When Ti$_{4}$O$_{5}$ (titanium oxide) in I4/m is calculated with r2SCAN+rVV10, the D$_{calc}$ is 5.04 g/cm^3, the E$_{hull}$ (compound itself excluded from the hull) is 65 meV per atom, the E$_{coh}$ is 6.78 eV/atom and the total DOS at the Fermi energy is 0.38 per eV per atom.
We ran r2SCAN meta-GGA on the Ti-Ru compound Ti$_{5}$Ru in P4/mmm and found that its D$_{calc}$ is 5.75 g/cm^3, its E$_{hull}$ (compound itself excluded from the hull) is 56 meV per atom, its E$_{coh}$ is 5.19 eV/atom and its total DOS at the Fermi energy is 1.03 per eV per atom.
We ran r2SCAN meta-GGA on a (001)-oriented surface of Cu$_{2}$GeSeTe$_{2}$ in Cc and found that its surface energy is 0.3 J/m2.
We ran r2SCAN meta-GGA on RuSbS in P21/c and found that its magnetization M is 0.0 μB/atom.
When the Hf-Cu-Pb compound Hf$_{5}$CuPb$_{3}$ in P6$_{3}$/mcm is calculated with r2SCAN meta-GGA, the rigidity modulus is 64 GPa and the Young's modulus E is 162 GPa.
When iridium incorporated on the gallium sublattice in β-gallium oxide in C2/m is calculated with the study of a defect (r2SCAN, against HSE06's band edges), the formation energy of the defect with the Fermi level at mid-gap, under growth conditions that favour it is 0.60 eV.
When the (0001) surface of InSn6Te8 in R-3 is calculated with r2SCAN+rVV10, the work function is 5.2 eV.
When RhGeTe4 in C2/m (scheme: MBD-FI, parts: layers) is calculated with HSE06 without dispersion (on r2SCAN+rVV10's structures), the exfoliation energy per unit area from dispersion-uncorrected HSE06 is 8.4 meV/Å².
We ran r2SCAN+U on Li$_{4}$Ni$_{3}$O$_{16}$Sb$_{2}$Ti$_{3}$ in P1 and found that its D$_{calc}$ is 4.64 g/cm^3 and its E$_{hull}$ (compound itself excluded from the hull) is 8 meV per atom.
We ran HSEsol on LaScSe$_{3}$ (lanthanum scandium selenide) in Pnma and found that its E$_{f}$ is -2.1 eV/atom.
When the (10-14) surface of beta-MoB2 in R-3m is calculated with r2SCAN meta-GGA, the work function is 4.8 eV.
We ran r2SCAN meta-GGA on tellurium tetrafluoride in P2$_{1}$2$_{1}$2$_{1}$ and found that its bulk modulus B is 9 GPa.
We ran r2SCAN meta-GGA on HfZr$_{4}$N$_{5}$ (hafnium zirconium nitride) in I4/m and found that its bulk modulus B is 267 GPa.
When beta-NaFeO2-type magnesium tin nitride is calculated with the study of doping limits (r2SCAN+rVV10, against HSE06's band edges), the E$_{CBM}$ − E$_{pin}$ for n-type doping is -0.54 eV, the lowest Fermi level attainable by p-type doping, referenced to the VBM is 1.18 eV and the larger of the doping-limit offsets E$_{C}$ − E$_{lim}$(n) and E$_{lim}$(p) − E$_{V}$ is 1.18 eV.
When SmNiIr in Imma is calculated with r2SCAN meta-GGA, the D$_{calc}$ is 13.18 g/cm^3, the E$_{hull}$ (compound itself excluded from the hull) is -23 meV per atom and the total DOS at the Fermi energy is 0.75 per eV per atom.
We ran r2SCAN0 on HfSnF$_{6}$ (hafnium tin fluoride) in Fm$\bar{3}$m and found that its E$_{f}$ is -3.4 eV/atom.